First-principles data

Compound; Space group; Functional; Formation energy [eV atom⁻¹]
CsMgIrF6; Imma; DFT-r2SCAN; -2.7